compound & system & theory & remark & result \\
\hline
clean Ru(0001) surface & band of the Mo-Cl stretch of Cl bonded to Mo (mixed with the Ru-O stretch of O bonded to Mo and Ru; one mode per cell) at the reacting site before the step MoO2Cl* → MoO2* + Cl* (earlier: MoO2Cl2 dissociates at its bond to Cl), 1.0 nm² surface cell & rev-vdW-DF2 & not checked against measurements & infrared intensity (per cell, field normal to the surface) 11 km/mol \\
amorphous SiO$_2$ with a surface OH density of 4.1 nm⁻² & band of the Si-O stretch of O bonded to Hf and Si (the lower in wavenumber of 2 such; one mode per cell) at the reacting site after the step O-H* + O-Hf(OH)3* → (O)2Hf(OH)2* + H2O (earlier: HfCl4 binds at O-H and loses Cl as HCl, then H2O replaces the grafted group's Cl with OH, releasing HCl (three times)), 1.5 nm² surface cell & GGA-PBEsol & not checked against measurements; one small patch, and a learned potential made the glass; the product may have lower forms; rough, from few k-points & infrared intensity (per cell, summed over both in-plane directions) 600 km/mol \\
β-Si3N4(0001) with 6.0 NH2 and 6.0 NH per nm² & band of the rock of NH2 bonded to Si (mixed with the motion of the slab's own bonds; 7 modes per cell) at the reacting site before the step N-H* + MoCl5 → N-MoCl4* + HCl, 1.5 nm² cell & r²SCAN+rVV10 & not checked against measurements & infrared intensity (per cell, field normal to the surface) 13 km/mol \\
HfO$_2$($\bar{1}$11) (monoclinic, hydroxylated, terminal OH 2.3/nm², bridging OH 2.3/nm²) & band of the bend of OH bonded to two Hf (the lower in wavenumber of 2 such; 2 modes per cell) at the reacting site before the step O-H* + Si(nPr)Cl3 → O-Si(nPr)Cl2* + HCl, 1.3 nm² surface cell & GGA-PBEsol & not checked against measurements; rough, from few k-points & infrared intensity (per cell, summed over both in-plane directions) 270 km/mol \\
clean Mo(110) surface & band of the bend of CH bonded to two C and two Mo (the 7th highest in wavenumber of 7 such; 3 modes per cell) at the reacting site before the step C5H5* + H* → CpH (earlier: CpH dissociates at a bond to H), 1.1 nm² surface cell & rev-vdW-DF2 & not checked against measurements & infrared intensity (per cell, field normal to the surface) 4.2 km/mol \\
α-Al$_2$O$_3$(0001) (hydroxylated, bridging OH: 15.3 nm⁻²) & band of the rock of CH3 bonded to Si (the highest in wavenumber of 3 such; one mode per cell) at the reacting site after the step O-H* + O-SiMe2(NMe2)* → (O)2SiMe2* + HNMe2 (earlier: SiMe2(NMe2)2 binds at O-H and loses NMe2 as HNMe2), 1.4 nm² surface cell & GGA-PBEsol & not checked against measurements; the product may have lower forms & infrared intensity (per cell, field normal to the surface) 0.6 km/mol \\
clean Si(001)-2×1 & band of the O-H stretch of OH bonded to Si (one mode per cell) at the reacting site after the step H2O(g) → OH* + H* (at the two atoms of one dimer (bare Si and bare Si)), 2.4 nm² cell & r²SCAN+rVV10 & not checked against measurements; the product may have lower forms & infrared intensity (per cell, field normal to the surface) 15 km/mol \\
amorphous InGaZnO$_4$ with a surface OH density of 6.9 nm⁻² & band of the antisymmetric Si-O stretch of O bonded to Ga and Si (mixed with the Ga-O stretch of O bonded to Ga and Si; one mode per cell) at the reacting site after the step O-H* + O-SiH2(NEt2)* → (O)2SiH2* + HNEt2 (earlier: SiH2(NEt2)2 binds at O-H and loses NEt2 as HNEt2), 1.2 nm² surface cell & rev-vdW-DF2 & not checked against measurements; one small patch, and a learned potential made the glass; the product may have lower forms & infrared intensity (per cell, field normal to the surface) 0.0 km/mol \\